First-principles data

According to HSE06 on r2SCAN geometries, an O atom (of a hydroxyl; neighbours Zn at 2.04 Å (which has 5 O), In at 2.22 Å (6 O); H at 0.972 Å; 0.97 Å from the defect) at interstitial H (charge +1; as a hydroxyl; nearest metals Zn at 2.5 Å, Ga at 2.6 Å, In at 2.6 Å, Zn at 2.9 Å and In at 3.1 Å) in amorphous InGaZnO4 generated with a cooling rate of 270 K/ps (remark: such values missed their lab check; a learned potential made the glass; the sign means little, as η is near 1) has a quadrupole coupling C_Q of ¹⁷O of -6.08 MHz and a field-gradient asymmetry η of 0.93.